formula, space group, theory, result
Na2CuAsS4, I-4, r²SCAN, n(Cu 3d) per atom summed over filled states 9.7; centroid of the occupied Cu 3d PDOS (E_VBM = 0) -1.65 eV; n(As 4s) per atom summed over filled states 1.4; centroid of the occupied As 4s PDOS (E_VBM = 0) -13.29 eV; n(As 4p) per atom summed over filled states 2.7; n(S 3p) per atom summed over filled states 4.8
FeNiP4, P2/m, r²SCAN, n(Fe 3d) per atom summed over filled states 7.0; normalized first moment of the occupied Fe 3d projected density of states about EF -2.34 eV; n(Ni 3d) per atom summed over filled states 8.7; normalized first moment of the occupied Ni 3d projected density of states about EF -3.33 eV; n(P 3p) per atom summed over filled states 3.5; normalized first moment of the occupied P 3p projected density of states about EF -4.36 eV
La2Pt8B, Amm2, r²SCAN, n(B 2p) per atom summed over filled states 2.5; normalized first moment of the occupied B 2p projected density of states about EF -4.34 eV
Y2CuIn3, P3m1, r²SCAN, n(In 5p) per atom summed over filled states 2.4; normalized first moment of the occupied In 5p projected density of states about EF -2.62 eV
Mn2VF6, P42/mnm, r2SCAN+U, n(Mn 3d) per atom summed over filled states 5.1; centroid of the occupied Mn 3d PDOS (E_VBM = 0) -3.72 eV; n(V 3d) per atom summed over filled states 3.4; centroid of the occupied V 3d PDOS (E_VBM = 0) -0.68 eV; n(F 2p) per atom summed over filled states 5.7; centroid of the occupied F 2p PDOS (E_VBM = 0) -6.50 eV
MnNb2Te6, C2/m, r2SCAN+rVV10, n(Mn 3d) per atom summed over filled states 5.5; normalized first moment of the occupied Mn 3d projected density of states about EF -3.30 eV; n(Nb 4d) per atom summed over filled states 4.3; normalized first moment of the occupied Nb 4d projected density of states about EF -2.22 eV; n(Te 5s) per atom summed over filled states 1.8; normalized first moment of the occupied Te 5s projected density of states about EF -11.21 eV
Rb6SeI2Cl2, C2/m, r2SCAN+rVV10, n(Rb 4p) per atom summed over filled states 6.0; centroid of the occupied Rb 4p PDOS (E_VBM = 0) -11.00 eV; n(Se 4p) per atom summed over filled states 5.4; centroid of the occupied Se 4p PDOS (E_VBM = 0) -0.07 eV; n(I 5p) per atom summed over filled states 5.7; centroid of the occupied I 5p PDOS (E_VBM = 0) -2.21 eV
TaNb6Sb, Amm2, r²SCAN, n(Sb 5p) per atom summed over filled states 3.4; normalized first moment of the occupied Sb 5p projected density of states about EF -4.36 eV
FrK2TaTe4, I-42m, r2SCAN+rVV10, n(K 3p) per atom summed over filled states 6.0; centroid of the occupied K 3p PDOS (E_VBM = 0) -13.91 eV; n(Ta 5d) per atom summed over filled states 3.7; centroid of the occupied Ta 5d PDOS (E_VBM = 0) -1.89 eV; n(Te 5s) per atom summed over filled states 1.8; centroid of the occupied Te 5s PDOS (E_VBM = 0) -10.01 eV
Sc3Pt, Pnma, r²SCAN, n(Sc 3d) per atom summed over filled states 1.8; normalized first moment of the occupied Sc 3d projected density of states about EF -1.56 eV; n(Pt 5d) per atom summed over filled states 8.9; normalized first moment of the occupied Pt 5d projected density of states about EF -3.99 eV
La10Al4Ge11, C2/m, r²SCAN, n(La 5d) per atom summed over filled states 2.2; normalized first moment of the occupied La 5d projected density of states about EF -1.94 eV; n(La 4f) per atom summed over filled states 0.1; normalized first moment of the occupied La 4f projected density of states about EF -1.46 eV; n(Al 3p) per atom summed over filled states 2.0; normalized first moment of the occupied Al 3p projected density of states about EF -2.80 eV
Sc6GaSi2, Immm, r²SCAN, n(Si 3p) per atom summed over filled states 3.3; normalized first moment of the occupied Si 3p projected density of states about EF -2.91 eV
arsenic oxychloride, P21/c, r2SCAN+rVV10, n(Cl 3p) per atom summed over filled states 5.3; centroid of the occupied Cl 3p PDOS (E_VBM = 0) -2.15 eV
LaTiTa3O11, C2, r²SCAN, n(Ta 5d) per atom summed over filled states 2.3; centroid of the occupied Ta 5d PDOS (E_VBM = 0) -3.85 eV; n(O 2p) per atom summed over filled states 4.9; centroid of the occupied O 2p PDOS (E_VBM = 0) -2.44 eV
NbPt2Cu, I4/mmm, r²SCAN, n(Nb 4d) per atom summed over filled states 4.2; normalized first moment of the occupied Nb 4d projected density of states about EF -3.59 eV; n(Pt 5d) per atom summed over filled states 8.9; normalized first moment of the occupied Pt 5d projected density of states about EF -4.43 eV; n(Cu 3d) per atom summed over filled states 9.7; normalized first moment of the occupied Cu 3d projected density of states about EF -3.29 eV
La3GaCrS7, P63, r²SCAN, n(Cr 3d) per atom summed over filled states 4.8; centroid of the occupied Cr 3d PDOS (E_VBM = 0) -2.49 eV; n(S 3p) per atom summed over filled states 4.7; centroid of the occupied S 3p PDOS (E_VBM = 0) -3.72 eV
MoFe4Ru, F-43m, r²SCAN, n(Mo 4d) per atom summed over filled states 5.3; normalized first moment of the occupied Mo 4d projected density of states about EF -2.78 eV; n(Fe 3d) per atom summed over filled states 6.7; normalized first moment of the occupied Fe 3d projected density of states about EF -2.67 eV; n(Ru 4d) per atom summed over filled states 7.3; normalized first moment of the occupied Ru 4d projected density of states about EF -2.54 eV
YScPd2Al4, Amm2, r²SCAN, n(Y 4d) per atom summed over filled states 2.2; normalized first moment of the occupied Y 4d projected density of states about EF -2.36 eV; n(Sc 3d) per atom summed over filled states 1.7; normalized first moment of the occupied Sc 3d projected density of states about EF -1.74 eV; n(Pd 4d) per atom summed over filled states 9.3; normalized first moment of the occupied Pd 4d projected density of states about EF -4.00 eV
Ni5GaP, P4/mmm, r²SCAN, n(P 3p) per atom summed over filled states 3.8; normalized first moment of the occupied P 3p projected density of states about EF -5.78 eV
BaPt2Zn3, C2/m, r²SCAN, n(Ba 5p) per atom summed over filled states 6.0; normalized first moment of the occupied Ba 5p projected density of states about EF -13.67 eV; n(Pt 5d) per atom summed over filled states 9.4; normalized first moment of the occupied Pt 5d projected density of states about EF -3.17 eV; n(Zn 3d) per atom summed over filled states 10; normalized first moment of the occupied Zn 3d projected density of states about EF -7.40 eV
MnGaGe, I4/mmm, r²SCAN, n(Ge 4s) per atom summed over filled states 1.4; normalized first moment of the occupied Ge 4s projected density of states about EF -8.98 eV; n(Ge 4p) per atom summed over filled states 2.9; normalized first moment of the occupied Ge 4p projected density of states about EF -3.77 eV
Tl3SBr, C2/m, r2SCAN+rVV10, n(Tl 6s) per atom summed over filled states 1.8; centroid of the occupied Tl 6s PDOS (E_VBM = 0) -5.10 eV; n(Tl 6p) per atom summed over filled states 1.0; n(S 3p) per atom summed over filled states 4.6; centroid of the occupied S 3p PDOS (E_VBM = 0) -2.47 eV; n(Br 4p) per atom summed over filled states 5.3
Ca2Zn5Ge3, Ibam, r²SCAN, n(Zn 3d) per atom summed over filled states 10; normalized first moment of the occupied Zn 3d projected density of states about EF -7.82 eV; n(Ge 4s) per atom summed over filled states 1.7; normalized first moment of the occupied Ge 4s projected density of states about EF -8.90 eV; n(Ge 4p) per atom summed over filled states 4.1; normalized first moment of the occupied Ge 4p projected density of states about EF -3.09 eV
ErZrSb, I4/mmm, r²SCAN, n(Sb 5p) per atom summed over filled states 3.7; normalized first moment of the occupied Sb 5p projected density of states about EF -3.35 eV